First-principles data

crystal & system & functional & remark & per-cell gain in infrared absorption intensity, given as that of one equally tall line [km/mol] \\
\hline
hydroxylated α-cristobalite SiO$_2$(101) (single silanols, 4.9 OH/nm²) & gain peak (mostly the O-H stretch of weakly hydrogen-bonded OH bonded to Si) in the infrared difference spectrum (after less before, reacting groups only, field normal to the surface, 20 cm-1 line width) of the step O-SiMe3* + ZrCl4 → O-ZrCl3* + SiMe3Cl (earlier: SiMe3(NMe2) binds at O-H and loses NMe2 as HNMe2), simulation cell of 1.6 nm² & r²SCAN+rVV10 & not checked against measurements; the product may have lower forms & 56 \\